DFT results

At the PET-OMat-S+D3(BJ) (machine-learned potential) level, Zr substituting for La in LaCoH6 (space group R-3m) (1 in 4) shows a substitutional energy of 2.49 eV.
According to r2SCAN, the (010) surface of Cs2NiPo2 (space group Immm) (8.4 Å film) has a mean nearest-neighbor separation of 3.048 angstrom, a height difference between the highest and lowest nuclei in the film of 7.210 angstrom and a shortest nearest-neighbor distance of 2.646 angstrom.
According to MACE-MPA-0 (machine-learned potential), Hf3InP (space group Cmcm, No. 63) has an incompressibility of 102 GPa.
At the DD-r2SCANH level, MgZn2SSe2 (space group Cm, No. 8) shows a calculated E_g of 3.50 eV.
According to r2SCAN+SOC, a RhPd8(100) slab (space group I4/mmm, No. 139) (8.2 Å slab) (remark: doubtful: it includes the strain energy of another functional's geometry) has a surface energy γ of 1.85 J m-2.
According to PBEsol, CoPt5Ni4 (space group P4/mmm) has an electronic density of states near the Fermi level (within about 0.2 eV) of 1.382 states/eV per atom, a spin polarization P close to the Fermi level of -47.07 % and a maximum atom-resolved spin moment of 1.929 Bohr magnetons.
At the PBEsol level, ordered Mo3Sb0.5As0.5 (space group Pm-3, No. 200) shows a heat of formation of 0.01 eV atom⁻¹.
According to PBEsol, a PuRu(110) slab (space group Pm-3m, No. 221) (11.7 Å slab) (remark: doubtful) has a total magnetic moment per atom of 2.19 μB/atom.
According to r2SCAN, a Nb2Mo3Si10(001) slab (space group Fmmm, No. 69) (11.4 Å slab) has a surface energy γ of 2.03 J m-2.
At the SG4 level, Se replacing P (Se_P) in La2Pd5P2 (space group P4/mmm, No. 123) (on 1 of 8 sublattice sites) shows an electronic density of states near the Fermi level (within about 0.4 eV) of 0.353 states/eV per atom.
According to PBEsol, MAX-phase V2GaC has a cell volume per atom of 11.6 Å^3/atom.
According to LDA, a neutral missing N atom (V_N) (site 2 of 2) in ScTi5N6 (space group C2/m, No. 12) (36-atom supercell, referenced to the pure elements) (remark: doubtful: it includes the strain energy of another functional's geometry) has a formation enthalpy of 3.59 eV.
At the r2SCAN level, Pb replacing Na (Pb_Na) (site 2 of 2) in Na2BiInSe4 (space group P2/m, No. 10) (x_Pb = 8.33%) shows a length of lattice vector a of 7.163 angstrom, a unit-cell parameter b of 4.113 angstrom, a cell length c of 7.424 angstrom, an average bond length at the dopant site (6 nearest neighbors) of 3.004 angstrom and a relative change in mean atomic volume of 1.169 %.
At the HSE06 level, Au replacing Rh (Au_Rh) (site 2 of 3) in Sr2MgRh4As3 (space group C222, No. 21) (on 1 of 12 sublattice sites) (remark: doubtful: it includes the strain energy of another functional's geometry) shows a substitutional energy of 1.64 eV.
At the PET-OMat-S (machine-learned potential) level, HfZr5FeNi (space group Fmm2, No. 42) shows a ΔE_mix vs. I4/mmm Hf6FeNi and I4/mmm Zr6FeNi of 6.668 meV per atom.
At the r2SCAN level, an ordered Mg2PtIn0.5Al0.5(11-20) slab (space group P-6m2, No. 187) (4.5 Å slab) shows a work function φ of 3.86 eV.